Calculated properties

- 1,3-dimethylimidazol-2-ylidene adsorbed on bare Mo(110), coverage 0.89 per nm², intact: r2SCAN+rVV10 Bader charge on the adsorbate (net, positive for electron loss) -1.11 e, work function shift upon adsorption -1.23 eV
- CH2C(CH)CH2* + O* → CH2C(C)CH2* + OH* on Ru(10-15): r2SCAN+rVV10//rev-vdW-DF2 (remark: not checked against measurements) surface reaction energy ΔE, each adsorbate in its own cell -0.38 eV
- gaseous SnOI, name: iodooxotin: PBE0-D3(BJ)//ωB97X-D3(BJ) (remark: not checked against measurements; probably a little low, as the bonds to iodine come out too short) vertical electron affinity 2.68 eV, anion vertical electron detachment energy (VEDE) 3.35 eV
- surface decomposition of CH3CO* to CH2CO* + H* on the Si termination of CoSi2(111): RPBE//rev-vdW-DF2 (remark: not checked against measurements) surface reaction energy ΔE, each adsorbate in its own cell 0.25 eV
- gaseous [Pb(OEt)2]2: PBE0-D3(BJ) dipole moment 0.18 D, HOMO energy level -6.78 eV, calculated H-L gap 5.35 eV, zero-point energy (ZPE) 731.8 kJ mol⁻¹, S°(298 K) 675 J/(mol K), harmonic wavenumber of the most intense infrared absorption 1093 cm-1
- diamond cubic silicon (Fd-3m), substitutional carbon impurity neighboring a substitutional zinc impurity, net spin 2 μB at charge 0 and 1 μB at charge -1: DFT-HSE06 (remark: the spin is unsure; such values missed their lab check) FWHM at 0 K of the luminescence from electron capture by a centre of charge 0 0.15 eV, photoluminescence linewidth at 0 K for recombination of a valence-band hole with the defect in charge state -1 0.13 eV
- thermal ALD of Ir on Ir(111) from IrCl(CO)3, then H2O, doses: 10 Pa for 2 s then 100 Pa for 10 s, with 5 s purges: a mean-field microkinetic model on RPBE//rev-vdW-DF2 (worse than guessing on published processes) (remark: this model missed its lab check; the model has no sink for the precursor's carbon, so any that stays limits growth; unlimited, CVD-like growth from an endless supply of gas) net growth per cycle of iridium at a deposition temperature of 200 °C 0.39 atoms/nm², net growth per cycle of iridium at a deposition temperature of 300 °C 19 atoms/nm², net growth per cycle of iridium at a deposition temperature of 400 °C 700 atoms/nm²
- hcp Re (P63/mmc), r2SCAN structure: DFT-PBEsol (remark: the lattice has imaginary phonons at 295 K in one or more functionals) (ρ₀λ)_a, constant mean free path 6.95 ×10⁻¹⁶ Ω m², ρ₀λ product along c (constant mean free path approximation) 4.49 ×10⁻¹⁶ Ω m², constant-mean-free-path ρλ (harmonic mean over the three principal axes) 5.88 ×10⁻¹⁶ Ω m²